According to MACE-MPA-0 (machine-learned potential), ferroelectric lithium metatantalate (No. 161) has a compression modulus of 118 GPa. In experiments on it, the bulk modulus is 126.36 GPa (trigonal, 298 K, Hill average of measured adiabatic single-crystal elastic constants).
At the PET-OMAD-S (machine-learned potential) level, Ga6P3SbAs2 (C2) shows a compression modulus of 68 GPa.
At the PET-OMat-S (machine-learned potential) level, Ba2MnFeO6 (No. 123) shows a compression modulus of 112 GPa.
At the PET-MAD-S 1.6 (machine-learned potential) level, AuCuSn2 (No. 164) shows a compression modulus of 82 GPa.